DFT results

Q: What does r2SCAN give for KCr2SbO6 [P6_3/m, No. 176]?
A: The D_calc is 3.96 g/cm3 and the atomization energy per atom is 4.84 eV/atom.

Task: estimate the r2SCAN+rVV10 result for CsCrCl3 [Pm-3m, No. 221].
Answer: D_calc 3.86 g/cm3, atomization energy per atom 3.58 eV/atom and DOS at EF 0.179 per eV per atom

Q: What does r2SCAN give for CuFe3O6 [C2, No. 5]?
A: The D_calc is 5.15 g/cm3, the E_hull (compound itself excluded from the hull) is 47 meV per atom and the atomization energy per atom is 4.87 eV/atom.

Task: estimate the PBE result for CaPtGe [Pnma, No. 62].
Answer: D_calc 8.49 g/cm3, E_hull (compound itself excluded from the hull) -51 meV per atom, atomization energy per atom 4.63 eV/atom and DOS at EF 0.45 per eV per atom

Q: What does r2SCAN+rVV10 give for EuBi2O4 [C2/m]?
A: The D_calc is 8.41 g/cm3, the atomization energy per atom is 4.61 eV/atom and the DOS at EF is 0.70 per eV per atom.

Task: estimate the r2SCAN result for Li2SrEuP2 [P-3m1, No. 164].
Answer: D_calc 4.06 g/cm3, E_hull (compound itself excluded from the hull) 7 meV per atom, atomization energy per atom 3.47 eV/atom and DOS at EF 0.07 per eV per atom

Q: What does r2SCAN give for FeV2S4 [C2/m]?
A: The D_calc is 4.07 g/cm3, the E_hull (compound itself excluded from the hull) is 22 meV per atom, the atomization energy per atom is 4.72 eV/atom and the DOS at EF is 0.21 per eV per atom.

Task: estimate the PBE result for rhombohedral Bi2Se3 [R-3m, No. 166].
Answer: D_calc 6.77 g/cm3, E_hull (compound itself excluded from the hull) -75 meV per atom and atomization energy per atom 2.98 eV/atom
In the lab, Bi2Se3 (R-3m) shows a density of 7.51 g/cm³ (tetradymite) and a cohesive energy of 2.62 eV per atom (heats of formation).